At the r²SCAN level, MgMnN2 (space group No. 166) shows a Mn quadrupolar coupling magnitude of 2.97 MHz, a Mn NQR frequency ν_NQR (highest line) of 0.834 MHz, an EFG V_zz (N) of -0.79 ×10²¹ V/m², an EFG asymmetry parameter η at the N site of 0.11, a N quadrupolar coupling magnitude of 0.390 MHz and a N NQR frequency ν_NQR (highest line) of 0.303 MHz. At the r²SCAN level, KLiPO3F·H2O (space group No. 14) shows a Li quadrupolar coupling magnitude of 0.070 MHz, a Li NQR frequency ν_NQR (highest line) of 0.037 MHz, an EFG V_zz (P) of 8.58 ×10²¹ V/m², an EFG asymmetry parameter η at the P site of 0.10, an EFG V_zz (F) of 16.4 ×10²¹ V/m² and an EFG asymmetry parameter η at the F site of 0.04. According to r²SCAN, CaPdCuGe2 (space group No. 119) has a Pd quadrupolar coupling magnitude of 25.9 MHz, a Pd NQR frequency ν_NQR (highest line) of 7.78 MHz, an EFG V_zz (Cu) of 0.81 ×10²¹ V/m², an EFG asymmetry parameter η at the Cu site of 0.00, a Cu quadrupolar coupling magnitude of 4.32 MHz and a Cu NQR frequency ν_NQR (highest line) of 2.16 MHz. At the r²SCAN level, LaScPd2 (space group No. 166) shows a Sc quadrupolar coupling magnitude of 32.8 MHz, a Sc NQR frequency ν_NQR (highest line) of 7.02 MHz, an EFG V_zz (Pd) of 1.84 ×10²¹ V/m², an EFG asymmetry parameter η at the Pd site of 0.00, a Pd quadrupolar coupling magnitude of 29.4 MHz and a Pd NQR frequency ν_NQR (highest line) of 8.81 MHz. At the r²SCAN level, Ca4Al6CrO16 (space group No. 82) shows a Cr quadrupolar coupling magnitude of 2.46 MHz and a Cr NQR frequency ν_NQR (highest line) of 1.23 MHz. At the r2SCAN+rVV10 level, C12H20CoN6O8S2 (space group C2/m) shows a S quadrupolar coupling magnitude of 35.9 MHz and a S NQR frequency ν_NQR (highest line) of 18.0 MHz. According to r²SCAN, LuPd5As (space group No. 123) has an As quadrupolar coupling magnitude of 23.1 MHz and an As NQR frequency ν_NQR (highest line) of 11.5 MHz. According to r²SCAN, Li2NbF6 (space group No. 162) has a Nb quadrupolar coupling magnitude of 110 MHz, a Nb NQR frequency ν_NQR (highest line) of 18.3 MHz, an EFG V_zz (F) of 6.57 ×10²¹ V/m² and an EFG asymmetry parameter η at the F site of 0.35. At the r2SCAN+rVV10 level, CsKPH (space group No. 156) shows a H quadrupolar coupling magnitude of 0.118 MHz and a H NQR frequency ν_NQR (highest line) of 0.088 MHz. At the r²SCAN level, Na3Cr3SiS8 (space group No. 166) shows a Cr quadrupolar coupling magnitude of 2.81 MHz, a Cr NQR frequency ν_NQR (highest line) of 1.43 MHz, an EFG V_zz (Si) of 0.119 ×10²¹ V/m² and an EFG asymmetry parameter η at the Si site of 0.75. According to r²SCAN, La2Pd5Zn (space group No. 107) has a Zn quadrupolar coupling magnitude of 20.3 MHz and a Zn NQR frequency ν_NQR (highest line) of 6.10 MHz. At the r²SCAN level, CsK2RhO4 (space group No. 121) shows an O quadrupolar coupling magnitude of 8.90 MHz and an O NQR frequency ν_NQR (highest line) of 2.66 MHz.